Simulation summary

The reaction O-H* + Sn(tBu)(NMe2)3 → O-Sn(tBu)(NMe2)2* + HNMe2 (first ligand exchange) on hydroxylated beta-Ga2O3 (010) surface with 5.8 terminal and 5.8 bridging OH groups per square nanometre (in-plane supercell area 1.37 nm²) was studied in ωB97M-V//r²SCAN+rVV10 (remark: not checked against measurements), where its adsorption energy before reaction (negative if bound) equals -1.37 eV and its best-site reaction energy including product desorption, from separated reactants to separated products (best of the sites found) equals -1.50 eV. Within transition-state theory on r²SCAN+rVV10, one Xe atom in amorphous SiO2 of low density (at one cell's bottleneck, in a ring of 9 Si and 9 O atoms, centred 2.69 Å from the nearest atom of the undisturbed glass, closest contact Xe to O 3.06 Å) (remark: not checked against measurements; the glass is a bond-switching model; the top is approximate, as no saddle converged; uncertain by an order of magnitude or more; a real film may be far more permeable) is found to have a common logarithm of that cell's permeation coefficient in mol/(m s Pa) for a dilute gas at 200 °C of -17.4, a common logarithm of that cell's permeation coefficient in mol/(m s Pa) for a dilute gas at 400 °C of -16.4 and a common logarithm of that cell's permeation coefficient in mol/(m s Pa) for a dilute gas at 900 °C of -15.4. Within RPBE//rev-vdW-DF2, SiH3Cl adsorbed on Si/Ti-terminated Ti5Si3(0001) (remark: the same calculation in rev-vdW-DF2 missed its lab check; its magnetic state may differ from rev-vdW-DF2's; the program warned about an electronic state) is found to have a binding energy to the surface (negative if bound) of -1.71 eV and a ΔEf (vs. SiH4(g), HCl(g), H2(g)) of -2.39 eV. Within PBEsol, the band of the rock of CH3 bonded to N (the 2nd highest in wavenumber of 3 such; 3 modes per cell) at the reacting site after the step SiMe3(NMe2) → SiMe3* + NMe2* on clean monoclinic HfO2(-111) surface (1.3 nm² per periodic cell) (remark: not checked against measurements; the product may have lower forms; rough, from few k-points) is found to have an in-plane IR intensity per cell (x + y) of 79 km/mol. Within PBEsol ΔSCF on r²SCAN geometries, a Se-for-Si substitution in zinc blende SiGe (an ordered alloy, charge 0, atom: Ge with 3 Si at 2.38 Å and 1 Se at 2.58 Å, 2.6 Å from the defect) (remark: such values missed their lab check; one k-point can split like atoms by about 0.3 eV) is found to have a ΔBE(Ge 2p) vs. defect-free bulk of 0.08 eV. Within transition-state theory on r²SCAN+rVV10, an adsorbed Mo monomer on a pseudomorphic Ag double layer on W(110) (remark: not checked against measurements; a lower site may have been missed; the added element's arrangement is assumed) is found to have a hopping rate per path in the easiest direction at 25 °C of 4.1e+08 s⁻¹, a hopping rate per path in the easiest direction at 100 °C of 2.3e+09 s⁻¹, a hopping rate per path in the easiest direction at 250 °C of 1.6e+10 s⁻¹ and a hopping rate per path in the easiest direction at 400 °C of 4.7e+10 s⁻¹. Within r²SCAN+rVV10, a surface Mo atom (bonded to 2 O and 10 Mo, and to O of the adsorbate; 1.1 Å below the adsorbate-free surface's top heavy atom) beside intact adsorbed iPrOH on p(2×1)-O/Mo(110) (0.5 ML, threefold hollow) (surface coverage 0.89 nm⁻²) is found to have a shortest Mo–O bond length of 2.04 Å, a largest bond length d(Mo–O) of 2.09 Å, a shortest Mo–Mo bond length of 2.59 Å, a longest Mo–Mo bond length of 3.17 Å and a length of the Mo-O bond to the adsorbed species of 2.42 Å. Within HSE06-D3(BJ)//r²SCAN+rVV10, the etch step (*Si)GeCl3 + Cl(g) → *Si• + GeCl4(g) (Cl• breaking the last Ge-Si back bond, from the Ge side; once the site has reacted with 2 Cl2; Ge in place of the reacting Si atom) on Si(100)-(2×1) slab fully Cl-capped at the dimers, one Cl per dimer atom (1.18 nm² slab cell) (remark: not checked against measurements; includes the strain of a crowded layer; its electronic state is in doubt) is found to have an energy of the desorbed gaseous product relative to its adsorbed state of 0.42 eV. Within r²SCAN+rVV10, layered hexagonal AlN doped with 8.33 cat% B, held flat (εxx = εyy = +1% referred to the wurtzite phase's (0001) plane, one SQS realization, Al44B4N48) (remark: not checked against measurements) is found to have an energy difference from the wurtzite film, E − E_film(wurtzite) of 341.3 meV per formula unit. Within HISS, an unsaturated bond on a Ga atom bonded to three N atoms, close to the interface of Si3N4 on GaN(1-100) (0.7 Å into the GaN from interface 1, total charge 0, reaction: Ga• + H2 → Ga-H + H) (remark: one path at one site in one model; the end was held apart, and is no minimum; a doubtful saddle; no saddle lies above both ends; not checked against measurements) is found to have an ETS − EFS of 0.00 eV. an isolated system of one neutral potassium atom and one neutral selenium atom (lowest state found, E_int/Vnn, with Vnn the nuclear repulsion energy) was studied in scalar-relativistic r²SCAN (remark: not checked against measurements), where its screening function φ(0.2 Å) equals 0.254, its screening function φ(0.25 Å) equals 0.194, its screening function φ(0.3 Å) equals 0.151, its screening function φ(0.35 Å) equals 0.121, its screening function φ(0.4 Å) equals 0.0996 and its screening function φ(0.45 Å) equals 0.0816. the decomposition of surface-bound CCHCH(O)CHC to surface-bound CCHCHCHC and oxygen adatom on Ir(111) was studied in harmonic transition-state theory on rev-vdW-DF2 (remark: this method missed its lab check on barriers), where its log10 kf(200 °C) in s⁻¹ equals 7.8, its log10 kf(300 °C) in s⁻¹ equals 8.8, its log10 kf(400 °C) in s⁻¹ equals 9.5 and its log₁₀(k_−1/s⁻¹), reverse step, per site with θ = 1 for each reacting adsorbate, T = 300 °C equals 1.1. Ruddlesden-Popper Sr3Ti2O7 ((001) film at +2% biaxial strain, space group Cmc21) was studied in PBEsol (remark: not checked against measurements; functionals give different space groups), where its strain energy referenced to the fully relaxed, stress-free cell equals 97.3 meV per formula unit and its in-plane stress (σxx + σyy)/2 (tensile positive) equals 4.3 GPa. An O atom (bonded to 2 In and 1 Ga; 3.15 Å from the defect) at interstitial H (charge -1; as H on metal; nearest metals In at 1.7 Å, Zn at 2.8 Å, Ga at 3.6 Å and Ga at 3.8 Å) in low-density a-InGaZnO4 (ρ = 4.75 g/cm³) was studied in r²SCAN (remark: not checked against measurements; a learned potential made the glass; usually not the lowest form at this charge; without the cell's charged background, about 0.2 eV higher per unit of positive charge; with the core hole its sign may differ), where its initial-state O 1s binding energy relative to the average for oxygen in the defect-free film equals -0.19 eV and its initial-state chemical shift of the O 1s XPS binding energy from the same atom's defect-free value equals -0.30 eV. Within LAK on r²SCAN geometries, In-doped ZnO (P63mc, 6.25% of Zn sites substituted, 2.6×10²¹ cm⁻³) (periodic dopants in charge state q = 0, undoped lattice parameters from r2SCAN, w/o SOC) (remark: the same calculation in HSE06 missed its lab check) is found to have an electron optical mass parallel to c for the rigid-band host at equal carrier concentration of 0.567 m_e and a rigid-band optical mass m*_opt perpendicular to c of the undoped crystal at matched electron density of 0.586 m_e. Within detailed balance with unit sticking on rev-vdW-DF2, SiF3CH3 adsorbed on Ru/Si-terminated CsCl-type RuSi(110) (remark: this method missed its lab check on binding energies) is found to have a log10 of the desorption rate constant in s⁻¹ at 200 °C of 13.0, a log10 of the desorption rate constant in s⁻¹ at 300 °C of 13.3 and a log10 of the desorption rate constant in s⁻¹ at 400 °C of 13.5.